Computed values

With CCSD(T)//ωB97X-D3(BJ), we obtain for the gas-phase ion-pair formation e⁻ + PMe → P⁻ + CH3⁺ + e⁻ (remark: not checked against measurements) a thermochemical threshold energy at 0 K of 11.74 eV.
Calculations on an In atom (neighbours O at 2.03, 2.12 and 2.17 Å; H at 1.71 Å; nearest metal Zn at 3.03 Å; 1.71 Å from the defect) at an O vacancy holding two H (charge 0; as two H on metals; the missing O was bonded to 2 In and 1 Zn; nearest metals In at 2.1 Å, In at 2.5 Å, Zn at 2.5 Å, Zn at 2.6 Å and Zn at 3.7 Å) in low-density a-InGaZnO4 (ρ = 4.75 g/cm³) with HSE06 ΔSCF on r2SCAN geometries (remark: not checked against measurements; a learned potential made the glass) yield a core-level In 3d binding-energy shift (relative to its element's mean in the defect-free film) of 0.23 eV.
With r²SCAN, we obtain for an interstitial Mo atom in wurtzite beryllia (remark: this charge state isn't settled) a Bader charge of the Mo atom (defect charge -2) of -1.36 e.
Calculations on gaseous YBr⁻ (doublet, anion of: yttrium monobromide) with ωB97X-D3(BJ) yield a Hirshfeld charge on the Y atom of -0.56 e, a Hirshfeld charge on the Br atom of -0.44 e, a Hirshfeld spin population on the Y atom of 0.98 and a Hirshfeld spin population on the Br atom of 0.02.